Calculated properties

CdMg3S3Te in P3m1, -1% biaxial strain in the (0001) plane by DFT (LDA) => orientationally averaged effective hole mass (harmonic average) 0.404 m₀
MnTi2P2O10 in #43 by PBE+U => total magnetic moment per atom 0.33 Bohr magnetons per atom